Calculated properties

- CaMgPb [P4/nmm], at 2 GPa: PET-OMat-S (machine-learned potential) (remark: without LO-TO splitting) top optical phonon 243 cm-1
- Ca2RhNiZn [Imm2], at 6 GPa: DFT-PBEsol (remark: without LO-TO splitting) top optical phonon 251 cm-1
- Ta4AlW5 [P4/mmm]: PET-OMAD-S (machine-learned potential) (remark: without LO-TO splitting) top optical phonon 340 cm-1
- RbZnAs [P4/nmm, No. 129]: PET-MAD-S 1.6 (machine-learned potential) (remark: without LO-TO splitting) top optical phonon 206 cm-1
- Na3CrH6 [R-3]: DFT (r2SCAN) (remark: without LO-TO splitting) top optical phonon 1669 cm-1
- Cu2ZnGeTe4 [I-4], -2% uniaxial strain along [100]: SevenNet-l3i5 (machine-learned potential) (remark: without LO-TO splitting) top optical phonon 210 cm-1
- NaBeP [P4/nmm]: DFT-PBEsol (remark: without LO-TO splitting) top optical phonon 592 cm-1
- MgSc$_2$In [Fm$\bar{3}$m, No. 225]: PET-OMAD-S (machine-learned potential) (remark: without LO-TO splitting) top optical phonon 250 cm-1
- Ti$_2$Se [P6$_3$/mmc, No. 194]: PET-OMAD-S (machine-learned potential) (remark: without LO-TO splitting) top optical phonon 328 cm-1
- TlTeS [P1, No. 1], biaxially strained by +2.25% in the (001) plane, cell otherwise fixed: DFT-PBEsol (remark: without LO-TO splitting) top optical phonon 318 cm-1
- Na$_4$Li$_2$PSb [Amm2, No. 38]: PET-OMat-S (machine-learned potential) (remark: without LO-TO splitting) top optical phonon 533 cm-1
- AuAgCl$_6$ [R$\bar{3}$, No. 148], biaxially strained by -0.5% in the (0001) plane: DFT (r2SCAN) (remark: without LO-TO splitting) top optical phonon 308 cm-1
- Zn$_2$GaPN$_4$ [I$\bar{4}$, No. 82], biaxially strained by +3% in the (001) plane, cell otherwise fixed: DFT (r2SCAN) (remark: without LO-TO splitting) top optical phonon 830 cm-1
- CsHgInCl$_6$ [P312, No. 149]: r2SCAN+D4 (remark: without LO-TO splitting) top optical phonon 268 cm-1
- MgPb$_5$ZnTe$_7$ [R3m, No. 160], cell parameters taken from MgCd$_5$ZnTe$_7$: MACE-MPA-0 (machine-learned potential) (remark: without LO-TO splitting) top optical phonon 253 cm-1
- Hf$_2$ZnGa$_5$ [Cmmm, No. 65]: hybrid DFT (HSE06) (remark: without LO-TO splitting) top optical phonon 227 cm-1